First-principles data

r²SCAN predicts that Cs8Sn7MoI8O48 (C2) has an average volume per atom of 18.6 Å^3/atom. r2SCAN+rVV10 predicts that La3Te3S (R3c) has a density of 6.55 g/cc, an energy relative to competing phases of 66 meV per atom, an atomization energy per atom of 5.31 eV per atom and a total DOS at the Fermi energy of 0.54 per eV per atom. HSE predicts that CdZn2Sn3N6 (Pna2_1) has a computed bandgap energy of 1.15 eV. r²SCAN gives MgMn2P2 (P-3m1) a density of 3.75 g/cc, an energy relative to competing phases of -10 meV per atom and an atomization energy per atom of 3.64 eV per atom. r²SCAN predicts that KHg4Ga5S12 (P1) has a net magnetic moment μ of 0.00 Bohr magnetons per atom. r2SCAN+rVV10 predicts that SbAs3Se6 (P2_1/m) has an elastic shear modulus of 11 GPa and a Young modulus of 30 GPa. r²SCAN gives SrYCu4 (C2/m) a density of 6.20 g/cc, an atomization energy per atom of 3.69 eV per atom and a total DOS at the Fermi energy of 0.541 per eV per atom. r2SCANh gives BiAsO3 (P2/c) an average volume per atom of 17.6 Å^3/atom. r2SCAN+U gives a neutral O vacancy in AcRuO3 (Pnma) a change in net spin moment caused by a single vacancy of 0.00 μB. r²SCAN gives Ag2FeCrSe4 (R3m) a net magnetic moment μ of 0.37 Bohr magnetons per atom. r²SCAN gives CsBaCaH3S (I4mm) a density of 3.27 g/cc, an energy relative to competing phases of 46 meV per atom and an atomization energy per atom of 3.12 eV per atom. r²SCAN gives La3CSb (P6_3/mmc) a density of 6.63 g/cc, an atomization energy per atom of 5.16 eV per atom and a total DOS at the Fermi energy of 0.718 per eV per atom. r²SCAN predicts that Ni5Pt3 (Cmmm) has an average volume per atom of 12.5 Å^3/atom. r2SCAN+rVV10 predicts that Cs2AsTe3 (P2_1/c) has a net magnetic moment μ of 0.00 Bohr magnetons per atom. r²SCAN predicts that RbHfO3 (Pm-3m) has an elastic shear modulus of 72 GPa and a Young modulus of 185 GPa. r²SCAN gives HfV2Ga4 (I4/mmm) a maximum on-site magnetic moment of 1.38 μB, a μ_0M_s of 0.00 T, an absolute DOS spin polarization at EF of 0.00 % and a FM stabilisation energy against the most favourable competing order of -95 meV per magnetic atom.